Computed values

1. HfZr₄TiN₆ in No. 156, Sn substitutional on Zr (site 1 of 4), site fraction 1/16: r²SCAN+rVV10+SOC D(E) averaged from about 0.4 eV below to about 0.4 eV above EF 0.347 states/eV per atom
2. VCr₃ in No. 123: HSE D(E) averaged from about 0.4 eV below to about 0.4 eV above EF 0.430 states/eV per atom
3. TaSi₂C₃ in No. 8: DFT-LDA D(E) averaged from about 0.4 eV below to about 0.4 eV above EF 0.278 states/eV per atom
4. Zr₂PdAu₃ in No. 99: WC D(E) averaged from about 0.4 eV below to about 0.4 eV above EF 0.435 states/eV per atom